Simulation summary

crystal  space group  method  Voigt–Reuss–Hill shear modulus [GPa]  VRH Young's modulus [GPa]  second-order elastic constant C11 [GPa]  second-order elastic constant C12 [GPa]  second-order elastic constant C13 [GPa]  second-order elastic constant C33 [GPa]
trigonal Ni₂CeMgP₂  P-3m1, #164  SevenNet-l3i5 (machine-learned potential)  46.48  124.8  237.9  114.3  107.3  130.0
rhombohedral Ga₃In₂P₂Sb₃  R3m, #160  PET-MAD-S 1.6 (machine-learned potential)  28.51  72.51  92.51  32.18  29.46  110.2